Computed values

Compound & Symmetry & Case & Functional & Remark & Core-level F 1s binding-energy shift (relative to F on O's site at charge +1) [eV] \\
\hline
tetragonal TiSrO$_3$ & I4/mcm & pair made of a F-for-O substitution and a Mg-for-Ti substitution, charge -1, on the O site with 2 Ti at 1.96 Å and 4 Sr at 2.76 Å, atom: F with 1 Mg at 2.00 Å, 1 Ti at 2.12 Å and 4 Sr at 2.60 to 2.95 Å, part of the defect & PBEsol ΔSCF on r2SCAN geometries & such values missed their lab check, which had only other elements & -0.02 \\